Computed values

r2SCAN+rVV10 run on polar orthorhombic (Pca21) HfO2 with Sc on 3.12% of the cation sites and Nb on 3.12% of the cation sites, stress-free, one quasi-random Hf30ScNbO64 cell finished: average effective coordination number of O = 3.4, average first-shell bond length of O = 2.127 Å
r2SCAN+rVV10 run on amorphous SiO2 with a surface OH density of 4.1 nm⁻², etch step (*O)2SiCl2 + HCl(g) + H2O(g) → (*O)SiCl3 + *OH + H2O(g) (HCl breaking the Si-O back bond, with H2O as the proton's relay; once the site has reacted with 1 HCl), at the Si that starts bonded to O at 1.60, O at 1.61, Cl at 2.02 and Cl at 2.04 Å, whose 1.61 Å bond breaks, 1.45 nm² cell (remark: this method missed its lab check on barriers; one patch of a glass that a learned potential made; one site of one small amorphous model; the surface is metastable, as it has a lower form) finished: E_a (from the adsorbed state) = 0.96 eV, saddle-point energy relative to the separated-reactant asymptote = -0.31 eV, reverse barrier from the adsorbed products = 0.39 eV, maximum energy increase from any state to any later state along the reaction path, counting desorption = 1.13 eV
PBEsol (partly with r2SCAN force constants) + T-matrix and Boltzmann transport run on ZnInGaO4 [R3m], Cr on Zn's site, ordered model, charge +2, 2 unpaired electrons, no free-carrier scattering, 1e20 defects/cm³ (remark: the same calculation in r2SCAN missed its lab check on dopants that give free carriers; leaves out scattering by the defect's spin or reorientation; the real, disordered material conducts heat much less well) finished: mean rate of pure mass-difference scattering of phonons by defects at 0.5 THz = 0.00023 ns⁻¹, mean rate of pure mass-difference scattering of phonons by defects at 1 THz = 0.0040 ns⁻¹, mean rate of pure mass-difference scattering of phonons by defects at 1.5 THz = 0.022 ns⁻¹, mean rate of pure mass-difference scattering of phonons by defects at 2 THz = 0.096 ns⁻¹, mean rate of pure mass-difference scattering of phonons by defects at 3 THz = 1.6 ns⁻¹, mean rate of pure mass-difference scattering of phonons by defects at 4 THz = 4.8 ns⁻¹
r2SCAN+rVV10//rev-vdW-DF2 run on AlH(CH3)Br* → AlHBr* + CH3* on Al-terminated γ-TiAl(110) (remark: the same calculation in rev-vdW-DF2 missed its lab check; the slab's lower magnetic state isn't used; the top lies below the separated reactants or products) finished: activation barrier relative to the adsorbed reactant = 0.41 eV, apparent activation energy relative to the gas-phase reactant = -1.63 eV
r2SCAN on r2SCAN+rVV10 geometries run on 2×1-reconstructed Si(100) slab with both atoms of every dimer singly F-terminated, F atom (bonded to Si of the surface; one of 2 alike) of reacted XeF2 (split into Xe (with no bond to the surface) and 2 × F (on Si)), coverage 0.85 per nm² (remark: other products may be lower) finished: F Bader charge (ground state) = -0.83 e, Bader atomic charge q(F) in the core-hole final state, hole charge counted = -0.03 e, Bader electrons gained by the adsorbate upon core-hole creation (overestimates the charge transfer) = 0.18, difference between the highest and lowest initial-state F 1s shifts of like atoms = 0.23 eV
r²SCAN run on amorphous phase of In-Ga-Zn-O with 1:3:2 cation stoichiometry, O atom (bonded to 2 Ga and 1 Zn; 2.57 Å from the defect) at an O vacancy holding one H (charge +1; as H on metal; the missing O was bonded to 3 Ga; nearest metals Ga at 1.7 Å, Ga at 1.9 Å, Ga at 2.0 Å, Zn at 3.5 Å and Zn at 3.5 Å) (remark: not checked against measurements; a learned potential made the glass; without the cell's charged background, about 0.2 eV higher per unit of positive charge; with the core hole its sign may differ) finished: initial-state oxygen 1s core-electron binding energy minus its mean value in the film without defects = 0.22 eV, initial-state oxygen 1s core-electron binding energy minus that of the same atom without the defect = 0.02 eV
optB88-vdW//rev-vdW-DF2 run on C2H2 adsorbed on the Ir (111) facet (remark: the same calculation in rev-vdW-DF2 missed its lab check) finished: adsorption energy, with more negative values meaning stronger binding = -2.89 eV, E_f (vs. CH4(g), H2(g)) = 1.54 eV
r2SCAN + T-matrix and Boltzmann transport run on 4H-silicon carbide [P63mc], Ga on the Si site, 4H polytype, hexagonal (h) Si site, charge -1, no free-carrier scattering, 1e20 defects/cm³ (remark: this method missed its lab check on dopants that give free carriers; the defect's scattering is probably a little low) finished: κ_L (⊥ c, 300 K) = 224 W/(m·K), phonon thermal conductivity parallel to the c-axis at room temperature = 196 W/(m·K)